{"compound": "Ba3Ga3Ge2TaO14", "space_group": "P321", "system": "window: 85 118", "method": "r²SCAN", "ν of the strongest IR band within 85–118 cm⁻¹ [cm⁻¹]": 104, "integrated intensity of the strongest infrared band in the 85–118 cm⁻¹ region [km/mol per formula unit]": 138, "volume-normalized sum of IR mode intensities from 85 to 118 cm⁻¹ [km/mol per Å³]": 0.44, "relative contribution of the most intense infrared peak in the range 85–118 cm⁻¹ to the total intensity of the whole spectrum [%]": 1, "frequency of the highest optical mode at q = 0 neglecting LO–TO splitting [cm⁻¹]": 827}